Simulation summary

* pyrochlore Hg2Ta2O7, substitutional Zr on the Ta site: the study of a defect (r2SCAN, against HSE06's band edges) E_form (mid-gap Fermi level, growth conditions favoring the defect) 2.05 eV
* CaNi4Ge2 in P42/mnm, #136: DFT-r2SCAN net spin moment 0.00 μ_B/atom
* H–Si–Si(O)(O)–OCH3 surface dimer under −0.5% strain: Quantum ESPRESSO (PBE, equivalent core) Si(2p) core-electron binding energy shift at the left atom 0.44 eV, 2p core-level shift (CLS) of the right-hand silicon atom 3.03 eV
* MnGa4 in Im-3m, no spin: DFT-r2SCAN mass density 6.57 g/cm³, atomization energy per atom 3.00 eV per atom, Fermi-level density of states 0.75 per eV per atom